Simulation summary

crystal; space group; case; method; result
In3Al3As2N3Sb; Cm; -; HISS+SOC; computed band gap 0.00 eV
SrMg2Bi2; I4/mmm; -; HSE06; volume 31.0 Å³/atom
ordered Zn0.25Cd0.75O; Pmmm; -; HSE06; formation energy -1.09 eV/atom
Mg2Zn2S3Se; P3m1; -; PET-OMat-S (machine-learned potential); volume 22.5 Å³/atom
ZrVSn; I4/mmm; -; PBEsol; "elastic constant C33 218.2 GPa; elastic constant C44 63.81 GPa; Poisson's ratio (Hill average) 0.335"
ordered Ba0.5Sr1.5Zn; P4mm; +2% uniaxial deformation along [001], cell otherwise fixed; HSE06; "density of states within about 0.2 eV of the Fermi level 0.836 states/eV per atom; energy relative to the unstrained cell 1.437 meV/atom; uniaxial stress, positive in tension 0.589 GPa"
Pb2NiN2; Fmmm; -; r2SCAN; magnetic moment 0.00 μB/atom
ZrAuPb; P-6m2; -; v2-sregTM; computed band gap 0.00 eV